We ran PBEsol on HSE06 geometries on a Sn–N defect pair (Sn_In–N_O) in c-indium oxide (charge +1, spin 1/2, on the In site with 6 O at a mean 2.18 Å, about C1 symmetry, nucleus: In with 5 O at 2.09 to 2.24 Å and 1 N at 2.51 Å, 2.51 Å from the atom with the most spin) and found that its NQCC of ¹¹⁵In is -143 MHz and its atomic spin population (Voronoi partitioning) is 0.014 electrons.